crystal	symmetry	functional	remark	magnetic moment [μB per atom]
KCuIO$_{5}$	C2/c	r²SCAN	-	0.00
BaHgCdAs$_{2}$	I$\bar{4}$m2	r2SCAN+rVV10	-	0.00
Ca2Be(N3)N2	R-3m	PBE	-	0.12
Mg$_{3}$NiO$_{4}$	P4/mmm	r2SCAN+U	-	0.00
Mg$_{2}$FeH$_{4}$	Cmcm	r2SCAN+rVV10	-	0.00
Y$_{3}$Pd$_{2}$Zn$_{2}$Si$_{4}$	C2/m	r²SCAN	-	0.00
AgBe2InTe4	I-4, no. 82	r2SCAN+rVV10	-	0.00
U2SnN2	I4/mmm	r²SCAN	the magnetic order is undecided	0.60
CaDyV$_{2}$O$_{6}$	P$\bar{1}$	r2SCAN+U	4f moments left out; the magnetic order is undecided	0.00
NiRhBi	Pnma	r²SCAN	-	0.00
Nb$_{3}$Se$_{4}$	P6$_{3}$/m	r²SCAN	-	0.00
CuFeVO$_{5}$	C2/c	r²SCAN	-	0.00
Zn$_{2}$TeCl$_{2}$	P2$_{1}$2$_{1}$2$_{1}$	r2SCAN+D4	-	0.00
Ba2Cu2H5Br	P63/mmc	r2SCAN+rVV10	-	0.00
BaYFe$_{4}$O$_{7}$	F$\bar{4}$3m	r²SCAN	-	0.00
Cs$_{2}$TlAlH$_{6}$	Fm$\bar{3}$m	r²SCAN	-	0.00
ReRuSiP	Pmc2$_{1}$	r²SCAN	-	0.00
disilver oxide (Ag$_{2}$O)	I4$_{1}$/amd	PBE	-	0.00
Ba2GeSe4	P21/m	r2SCAN+rVV10	-	0.00
Li$_{10}$Cu$_{2}$BN$_{5}$	P$\bar{3}$m1	r²SCAN	-	0.00
YMoF$_{6}$	Fm$\bar{3}$m	r2SCAN+U	-	0.00
Y3Co13B2	P6/mmm	r²SCAN	-	0.97
CaNi4B	P6/mmm	PBE	-	0.00
CdHfBr$_{6}$	R$\bar{3}$	HSE06+D3	-	0.00